DFT results

Calculations on CH3N(CH)CHCH(O)N(CH3)CH3 adsorbed on the Co(0001) surface with rev-vdW-DF2 yield a d_min(C–Co), adsorbate C to surface Co of 1.88 Å, a d_min(N–Co), adsorbate N to surface Co of 2.06 Å, a d_min(O–Co), adsorbate O to surface Co of 1.90 Å, a maximum C-N bond length within the adsorbate of 1.52 Å, an intramolecular C–C bond length of the adsorbed species of 1.54 Å and a r(C–O) within the adsorbate of 1.37 Å.